First-principles data

F2 Ge2 Ho3 Li1 O8 (C2/c) by r²SCAN => Li a-axis RMS displacement at 298 K 0.137 Å, rms displacement of Li along the b axis at 298 K 0.132 Å, root mean square atomic displacement (Li, ∥ c, 298 K) 0.236 Å, Ho a-axis RMS displacement at 298 K 0.064 Å, rms displacement of Ho along the b axis at 298 K 0.068 Å, root mean square atomic displacement (Ho, ∥ c, 298 K) 0.062 Å
AsPO5 (P212121), electrons by r2SCAN+SOC => Seebeck coefficient S at T = 300 K and doping concentration 1e+18 cm⁻³ -410 μV K⁻¹, Seebeck coefficient S at T = 300 K and doping concentration 1e+19 cm⁻³ -218 μV K⁻¹, Seebeck coefficient S at T = 300 K and doping concentration 1e+20 cm⁻³ -71 μV K⁻¹
Cu2 Hg1 S1 Si1 Te3 (Cm) by r2SCAN+SOC (remark: The undoped crystal's own electrons and holes change the coefficient by 10 μV/K or more up to 10¹⁸ per cm³ at 300 K, up to 10¹⁹ at 600 K and up to 10²⁰ at 900 K, and the second set's often at heavier doping and lower temperature too. Those values, of which some even have their sign reversed, hang on the gap, and on giving electrons and holes the same relaxation time. r2SCAN usually makes a gap too narrow. HSE06 gives these bands a gap of 0.70 eV) => zero-doping Seebeck coefficient at 300 K in the third most conductive principal direction -212 μV K⁻¹, zero-doping Seebeck coefficient at 600 K in the third most conductive principal direction -108 μV K⁻¹, zero-doping Seebeck coefficient at 900 K in the third most conductive principal direction -64 μV K⁻¹
Dy1 Na1 S2 (R-3m), hole transport by HSE06 => Seebeck coefficient S at T = 600 K and doping concentration 1e+18 cm⁻³ 711 μV K⁻¹, Seebeck coefficient S at T = 600 K and doping concentration 1e+19 cm⁻³ 513 μV K⁻¹, Seebeck coefficient S at T = 600 K and doping concentration 1e+20 cm⁻³ 320 μV K⁻¹, Seebeck coefficient S at T = 600 K and doping concentration 1e+21 cm⁻³ 147 μV K⁻¹